First-principles data

When an O atom (bonded to 2 In, 1 Ga and 1 Zn; 2.72 Å from the defect) at an O vacancy holding two H (charge 0; as two H on metals; the missing O was bonded to 1 Ga and 3 Zn; nearest metals Zn at 1.7 Å, Zn at 1.9 Å, Zn at 2.5 Å, Ga at 3.1 Å and In at 3.4 Å) in InGaZnO$_4$ in the amorphous phase is calculated with r2SCAN (remark: not checked against measurements; a learned potential made the glass; with the core hole its sign may differ), the initial-state oxygen 1s core-electron binding energy minus its mean value in the film without defects is 0.49 eV and the initial-state oxygen 1s core-electron binding energy minus that of the same atom without the defect is -0.03 eV.